| compound | system | theory | remark | qB(reacting Al, TS) [e] | qB(reacting C, TS) [e] |
|---|---|---|---|---|---|
| hydroxylated α-Al2O3 substrate, (0001) face, bridging OH site density 15.3 nm⁻² | reaction (O)2AlEt* + H2O → (O)2Al(OH)* + C2H6 (co-reactant's ligand exchange; following O-H* + AlEt3 → O-AlEt2* + C2H6 and then O-H* + O-AlEt2* → (O)2AlEt* + C2H6; the grafted Al is bonded to one Al, two O and one OH of the surface), surface cell area 1.37 nm² | r²SCAN+rVV10 | the saddle covers only a later part of the step | 2.54 | -0.61 |